phonons alone in r2SCAN, at 300 K predicts that the lanthanum silver oxide La3AgO [Cmcm, orthorhombic] has an electron mean free path λ at room temperature (r2SCAN, with any SOC correction) of 1.7 nm and an electron-phonon resistivity ρe-ph at room temperature of 132.87 μΩ·cm. the Boltzmann equation for a metal (on r2SCAN's electron-phonon coupling, with PBEsol's spin-orbit correction) gives the Sc-Zr-Os-Cd compound Sc2ZrOs2Cd [P4/mmm, tetragonal] an electron mean free path λ at room temperature (r2SCAN, with any SOC correction) of 13.1 nm, an electron-phonon resistivity ρe-ph at room temperature of 17.07 μΩ·cm, a r2SCAN square-wire resistivity ρ (w = 8 nm, T = 300 K, any SOC correction included) of 23.1 μΩ·cm, an electron Drude lifetime τD at room temperature from r2SCAN, with spin–orbit correction if any of 20.5 fs, a ratio of worst-direction to best-direction resistivity in r2SCAN, after any SOC correction of 1.51 and a phonon-limited resistivity at room temperature along the most conductive direction (r2SCAN, with any spin-orbit correction) of 13.25 μΩ·cm. phonons alone in r2SCAN, at 300 K predicts that Sc2AsSe [P63/mmc, hexagonal] has an electron mean free path λ at room temperature (r2SCAN, with any SOC correction) of 6.7 nm and a phonon contribution to the electrical resistivity at room temperature at the r2SCAN level, with any spin-orbit coupling (SOC) correction included of 26.53 μΩ·cm. the Boltzmann equation for a metal (on r2SCAN's electron-phonon coupling, with PBEsol's spin-orbit correction) gives Hf4C3O [Cmmm, orthorhombic] an electron mean free path λ at room temperature (r2SCAN, with any SOC correction) of 9.9 nm, an electron-phonon resistivity ρe-ph at room temperature of 15.79 μΩ·cm, a r2SCAN square-wire resistivity ρ (w = 8 nm, T = 300 K, any SOC correction included) of 22.8 μΩ·cm, an electron Drude lifetime τD at room temperature from r2SCAN, with spin–orbit correction if any of 11.5 fs, a ratio of worst-direction to best-direction resistivity in r2SCAN, after any SOC correction of 1.32 and a phonon-limited resistivity at room temperature along the most conductive direction (r2SCAN, with any spin-orbit correction) of 14.14 μΩ·cm. phonons alone in r2SCAN, at 300 K predicts that trigonal BaSi2 [P-3m1] has an electron mean free path λ at room temperature (r2SCAN, with any SOC correction) of 9.3 nm and a phonon contribution to the electrical resistivity at room temperature at the r2SCAN level, with any spin-orbit coupling (SOC) correction included of 32.24 μΩ·cm. phonons alone in r2SCAN, at 300 K gives Ti6N [P-31m] an electron mean free path λ at room temperature (r2SCAN, with any SOC correction) of 2.9 nm and a phonon contribution to the electrical resistivity at room temperature at the r2SCAN level, with any spin-orbit coupling (SOC) correction included of 96.15 μΩ·cm. the Boltzmann equation for a metal (on r2SCAN's electron-phonon coupling, with PBEsol's spin-orbit correction) gives Hf4CN3 [R-3m] an electron mean free path λ at room temperature (r2SCAN, with any SOC correction) of 6.0 nm, an electron-phonon resistivity ρe-ph at room temperature of 16.43 μΩ·cm, a r2SCAN square-wire resistivity ρ (w = 8 nm, T = 300 K, any SOC correction included) of 25.4 μΩ·cm, an electron Drude lifetime τD at room temperature from r2SCAN, with spin–orbit correction if any of 5.5 fs, a ratio of worst-direction to best-direction resistivity in r2SCAN, after any SOC correction of 1.30 and a phonon-limited resistivity at room temperature along the most conductive direction (r2SCAN, with any spin-orbit correction) of 15.16 μΩ·cm. phonons alone in r2SCAN, at 300 K gives the Sc-Mg-Rh compound ScMg2Rh3 [P-3m1, trigonal] an electron mean free path λ at room temperature (r2SCAN, with any SOC correction) of 24.3 nm and a phonon contribution to the electrical resistivity at room temperature at the r2SCAN level, with any spin-orbit coupling (SOC) correction included of 4.27 μΩ·cm. phonons alone in r2SCAN, at 300 K predicts that Zr4Ga3Ge [Pmm2] has an electron mean free path λ at room temperature (r2SCAN, with any SOC correction) of 7.5 nm and a phonon contribution to the electrical resistivity at room temperature at the r2SCAN level, with any spin-orbit coupling (SOC) correction included of 22.64 μΩ·cm. phonons alone in r2SCAN, at 300 K gives the lanthanum zinc gallium germanide La3ZnGaGe4 [Cm, monoclinic] an electron mean free path λ at room temperature (r2SCAN, with any SOC correction) of 9.6 nm and a phonon contribution to the electrical resistivity at room temperature at the r2SCAN level, with any spin-orbit coupling (SOC) correction included of 59.49 μΩ·cm. phonons alone in r2SCAN, at 300 K predicts that the yttrium magnesium silicide Y2MgSi2 [P4/mbm, tetragonal] has an electron mean free path λ at room temperature (r2SCAN, with any SOC correction) of 10.3 nm and an electron-phonon resistivity ρe-ph at room temperature of 33.59 μΩ·cm. the Boltzmann equation for a metal (on r2SCAN's electron-phonon coupling, with PBEsol's spin-orbit correction) predicts that the calcium palladium platinum phosphide Ca4Pd5PtP6 [Immm, orthorhombic] has an electron mean free path λ at room temperature (r2SCAN, with any SOC correction) of 5.3 nm, a phonon contribution to the electrical resistivity at room temperature at the r2SCAN level, with any spin-orbit coupling (SOC) correction included of 62.15 μΩ·cm, a r2SCAN square-wire resistivity ρ (w = 8 nm, T = 300 K, any SOC correction included) of 69.9 μΩ·cm, an electron momentum relaxation time at room temperature (Drude model) of 9.2 fs, a ratio of worst-direction to best-direction resistivity in r2SCAN, after any SOC correction of 1.94 and a phonon-limited resistivity at room temperature along the most conductive direction (r2SCAN, with any spin-orbit correction) of 52.03 μΩ·cm.